DFT results

USrO4 in R-3m by PBEsol => ε_s 20.4